* tetragonal ScZr2Fe in P4mm, tetragonal: r2SCAN DOS near EF (about ±0.4 eV) 0.834 states/eV per atom
* Si7C in I-42m: PBEsol calculated max. energy gap near EF 0.250 eV, calculated HOMO-LUMO gap 0.250 eV
* CsRbNa2SeS in Imm2: HSE06 alloy formation enthalpy from the P4mm parent compounds CsRbNa2S2 and CsRbNa2Se2 3.677 meV/atom
* orthorhombic Pt4NiCu11 in Fmmm, orthorhombic, neutral Pt antisite on the Cu site (PtCu) (site 5 of 5), 32-atom cell, chemical potentials of the pure elements: AM05 (remark: doubtful: it includes the strain energy of another functional's geometry) defect formation enthalpy ΔHf 0.07 eV
* tetragonal MgPd4In3 in I4/mmm, tetragonal, neutral Pd antisite on the In site (PdIn) (8-fold site), 32-atom supercell: r2SCAN avg. 1NN radial relaxation around the defect (+ outward, − inward) 0.022 Å, maximum change in position of a host atom 0.137 Å
* Mg2Cd3S4Se in R3m, (11-20) surface, 8.2 Å film: HSE06 calculated bandgap 2.97 eV
* monoclinic SbFeO2F2 in C2/c, monoclinic, Ti dopant on a Sb site (TiSb), on 1 of 6 sublattice sites: PBEsol energy of substitution -3.54 eV
* tetragonal Hf3TiC2N2 in P4/mmm, tetragonal: PBEsol DOS near EF (about ±0.4 eV) 0.278 states/eV per atom
* hexagonal InSn3(0001) slab in P6_3/mmc, hexagonal, 8.2 Å thin film: WC E_vac − EF 3.72 eV
* tetragonal Pt3Ni5(110) slab in P4/mmm, tetragonal, 5.6 Å thin film: PBEsol E_vac − EF 5.36 eV
* GaAlSSe2 in Cc, (010) surface, 11.5 Å film: r2SCAN+SOC (remark: doubtful: it includes the strain energy of another functional's geometry) specific surface energy 0.38 J m⁻²
* Hf2Zn in I4/mmm: PBEsol average volume per atom 19.0 Å3/atom
* tetragonal Zr2CrZn in P4/mmm, tetragonal, Fe dopant on a Cr site (FeCr), on 1 of 8 sublattice sites: r2SCAN+rVV10 energy of substitution -2.65 eV
* tetragonal Pd4CuAl3(110) slab in P4/mmm, tetragonal, 6.4 Å thin film: HSE06 calculated bandgap 0.00 eV
* Sc2GaSn3, (001) film, about 8 Å thick (on the ordered crystal's own axes), with Ge for the outermost Sn: r2SCAN E_vac − EF 4.20 eV
* monoclinic Mo4S2TeSe5 in Pm, monoclinic: r2SCAN+rVV10 formation energy -0.76 eV/atom
* InGa4P2Sb3 in R3m, (11-20) surface, 6.3 Å film: HSE06 (remark: doubtful: it includes the strain energy of another functional's geometry) specific surface energy 0.57 J m⁻²
* Sn3GeSi2N8 in R3m, neutral N vacancy (next to 1 Ge), 28-atom cell, from the pure elements: r2SCAN defect formation enthalpy ΔHf 2.06 eV
* orthorhombic La2PdCu in Amm2, orthorhombic: PBEsol average volume per atom 24.3 Å3/atom
* monoclinic Cu2CdSiS2Te2 in C2, monoclinic, Sb dopant on a Te site (SbTe), on 1 of 8 sublattice sites: BEEF-vdW (remark: doubtful: it includes the strain energy of another functional's geometry) energy of substitution 1.00 eV
* WMoS2Se2 in Pmc21, sheet, 1 layer: LDA ionisation energy 5.75 eV
* monoclinic Y3Sc2InN6 in P2/m, monoclinic, neutral In antisite on the Sc site (InSc), 24-atom cell, chemical potentials of the pure elements: PET-MAD-S 1.6 (machine-learned potential) defect formation enthalpy ΔHf 4.24 eV
* orthorhombic SrCuO2(100) slab in Cmcm, orthorhombic, 7.2 Å thin film: HISS E_vac − EF 2.08 eV
* orthorhombic RhPt2Zn in Cmmm, orthorhombic, neutral vacancy on the Pt sublattice (VPt), 32-atom supercell: BEEF-vdW DOS near EF (about ±0.4 eV) 0.816 states/eV per atom